DFT results

Compound  Space group  Method  G<sub>H</sub> [GPa]  Hill Young's modulus E<sub>H</sub> [GPa]  Second-order elastic constant C<sub>11</sub> [GPa]  Second-order elastic constant C<sub>12</sub> [GPa]  Second-order elastic constant C<sub>13</sub> [GPa]  Second-order elastic constant C<sub>33</sub> [GPa]
PbSi<sub>5</sub>C<sub>6</sub>  No. 156  PET-OMAD-S+D3(BJ) (machine-learned potential)  137.2  333.5  402.6  111.4  64.56  475.1